First-principles data

NiPd2Te2 (P21/m) by r2SCAN -> bulk modulus 93 GPa
Mg3Ti2O7 (Cmc21) by r2SCAN -> net magnetic moment 0.00 μB per atom
NaPbLaRh6B7N7Te12 (P3) by r²SCAN+rVV10 -> volume 20.2 Å³ per atom
SnS2 (Pnma) by r²SCAN+rVV10 -> density 4.46 g/cm³, energy above competing phases 69 meV/atom, cohesive energy 3.66 eV/atom [experiment: SnS2 (P-3m1): density = 4.5 g/cm³ (288 to 298 K), cohesive energy = 3.49 eV per atom (heats of formation)]
Pb2ZrTiO6 (I4mm) by HSE06 -> calculated least direct gap 3.87 eV, calculated band gap with spin-orbit coupling 3.12 eV
Sc2RuAl3 (P6_3/mmc) by r2SCAN -> formation energy -0.70 eV per atom
Sr2GdRuO6 (P21/c) by r2SCAN -> net magnetic moment 0.00 μB per atom
FeCo4As4 (I4/m) by r2SCAN -> formation energy -0.10 eV per atom
Zr8Ni32Si16C (C2/m), no spin by r2SCAN -> density 7.19 g/cm³, cohesive energy 5.47 eV/atom, states at Fermi level 0.699 per eV per atom
LiAgSiS3 (C222_1) by r2SCAN -> density 3.23 g/cm³, energy above competing phases 6 meV/atom, cohesive energy 3.83 eV/atom
KCuZrS3 (Cmcm) by r2SCAN -> volume 21.6 Å³ per atom
TiTaC2 (P4/mmm) by r2SCAN -> formation energy -0.90 eV per atom
Y2Al25N27 (Imm2), Be on Al's site by derived from HSE06, and from the study of a defect (r²SCAN, against HSE06's band edges) -> distance of the dopant's acceptor level from the nearer band edge 1.26 eV
Co5Cu3Al7Si (R3m) by r2SCAN -> net magnetic moment 0.07 μB per atom
RbNiVO4 (R-3) by r²SCAN+U -> volume 15.6 Å³ per atom
TiTaCN (P63mc), (10-10) surface by r2SCAN -> surface energy 2.42 J/m²
CaRh2Zn3 (P6/mmm) by PBEsol -> shear modulus 47 GPa, Young's modulus 124 GPa
KGe3Si2 (C2/m) by r2SCAN -> shear modulus 41 GPa, Young's modulus 100 GPa
VMnP (013) surface (Pnma) by r²SCAN+rVV10 -> work function 4.21 eV
WBeSi10C12 (P-42m) by HSE06 -> calculated band gap with spin-orbit coupling 2.27 eV
Cr4C3N (P-6m2) by PBEsol -> shear modulus 292 GPa, Young's modulus 696 GPa
Ni3Sb (Pm-3m), (111) surface by r2SCAN (remark: on (111), nearest to Ni) -> barrier to splitting adsorbed H2S in r2SCAN 0.07 eV, transition-state energy for splitting H2S in r2SCAN -0.24 eV, energy of H2S's fragments side by side in r2SCAN -1.47 eV
layered LiNbO2, gap: HSE06 by the Bethe-Salpeter equation (on r²SCAN's bands, from HSE06's gap) -> photon energy of the first bright exciton (counted from HSE06's gap) 2.22 eV
Li5Ba6Cu5CdGe4Si2S24 (P1), P at the S position (P_S) by the study of a defect (r²SCAN, against HSE06's band edges) -> defect's formation energy in mid-gap, under the growth that favours it 1.05 eV, peak energy of the acceptor's emission 1.49 eV